Formula  Symmetry  Case  Theory  Remark  Result  experiment
cubic SiP2  -  substitutional C on the P site (CP), 1 in 16  DFT (PBEsol)  -  density of states within about 0.4 eV of the Fermi level 0.176 states/eV per atom  -
Bi3Te2Se  P3m1, No. 156  neutral Bi vacancy (VBi) (site 2 of 6), 36-atom cell, from the pure elements  PBE+D4  doubtful: it includes the strain energy of another functional's geometry  formation energy 1.92 eV  -
V3GeN  Cmcm, No. 63  (110) surface plane, 11.5 Å film  WC  doubtful: it includes the strain energy of another functional's geometry  surface energy 2.64 J/m2  -
ordered Pd3Zn0.5Hg0.5  P-6m2, No. 187  neutral Zn antisite on the Pd site (ZnPd) (site 2 of 2), 24-atom cell  DFT (PBE)  doubtful  density of states within about 0.4 eV of the Fermi level 0.698 states/eV per atom  -
TiMoP2  Imm2, No. 44  -  SevenNet-l3i5 (machine-learned potential)  -  shear modulus (Hill average) 71.67 GPa; Young's modulus (Hill average) 187.8 GPa; Poisson's ratio (Hill average) 0.310; longitudinal speed of sound in a polycrystal 6.735 km/s; transverse speed of sound in a polycrystal 3.531 km/s; elastic Debye temperature 478.3 K  -
HfWN2  P-6m2, No. 187  neutral Hf vacancy (VHf), 36-atom cell  DFT (PBE)  -  density of states within about 0.4 eV of the Fermi level 0.341 states/eV per atom  -
ordered GaP0.8Sb0.2  Imm2, No. 44  -  GLLB-SC  -  calculated smallest direct gap 1.014 eV  -
InPbTe2  R-3m, No. 166  substitutional Sb on the In site (SbIn), 1 in 7  DFT (r2SCAN)  doubtful  density of states within about 0.4 eV of the Fermi level 0.392 states/eV per atom  -
Al3InN4  Pm-3m  -  DFT (PBEsol)  -  volume 9.6 Å³/atom  -
LaB5C  P4mm, No. 99  -  PET-MAD-S 1.6 (machine-learned potential)  -  elastic constant C44 86.66 GPa  -
δ′-NbN  -  (10-10) surface plane, 7.8 Å film  DFT (PBE)  -  surface energy 2.15 J/m2  -
Si4GeC3  P-43m, No. 215  -  PBE+D3(BJ)  doubtful  density of states within about 0.4 eV of the Fermi level 0.115 states/eV per atom  -
NbWS2Se2  P-6m2  -  r²SCAN+rVV10  -  density of states within about 0.4 eV of the Fermi level 0.368 states/eV per atom  -
InS  C2/m, No. 12  2D sheet, 1 layer  GLLB-SC  -  calculated band gap 3.51 eV  bulk InS (orthorhombic, Pnnm): band gap 1.9 eV
WP  I41md  (100) surface, 6.4 Å film  DFT (r2SCAN)  -  work function 4.94 eV  -
Al3GaP3As  Cm  -  DFT (PBE)  -  highest zone-centre vibration of the computed cell 423.9 cm⁻¹  -
TiNbSi2  Immm, No. 71  (100) surface plane, 3.6 Å film  DFT (PBE)  -  surface energy 1.95 J/m2  -
As2S3  P21/c  sheet, 2 layers  hybrid DFT (HSE06)  -  calculated smallest direct gap 2.839 eV  bulk As2S3 (phase not stated): smallest direct gap 2.8 eV (single crystal, absorption)
MgZnO2  P-6m2  (11-20) surface, 5.3 Å film  HSE06@PBE  -  electron affinity 3.37 eV  -
LuH2  I4/mmm  under -2% of biaxial strain in the (001) plane  optB88-vdW  -  density of states within about 0.4 eV of the Fermi level 0.192 states/eV per atom  -
InSb  P3m1, No. 156  substitutional As on the Sb site (AsSb), 1 in 18  DFT (PBEsol)  -  lattice constant a 4.582 Å; lattice constant c 7.545 Å; mean distance from the doped site to its 4 nearest neighbours 2.679 Å; change in volume per atom -1.179 %  -
NaTaO3  R-3, No. 148  -  HSE06@PBE  -  calculated band gap 6.59 eV  NaTaO3 (perovskite): band gap 4.0 eV (undoped photocatalyst)
B1 MnO  -  (110) surface plane, 9.4 Å film  PW91  not the ground state; doubtful: it includes the strain energy of another functional's geometry  surface energy 1.08 J/m2  -
InAg3O2  R-3m  Mg substituting for In, 1 in 4  DFT (PBE)  -  density of states within about 0.4 eV of the Fermi level 0.166 states/eV per atom  -